DFT results

We ran HSE06 on r²SCAN geometries on an O atom (bonded to 3 In; 2.68 Å from the defect) at an O vacancy (charge 0; the missing O was bonded to 3 In and 1 Ga; nearest metals Ga at 1.6 Å, In at 1.9 Å, In at 2.4 Å, In at 2.5 Å and In at 3.7 Å) in amorphous indium gallium oxide with an atomic In:Ga ratio of 3:1 (remark: such values missed their lab check; a learned potential made the glass) and found that its quadrupole coupling C_Q of ¹⁷O is 3.50 MHz.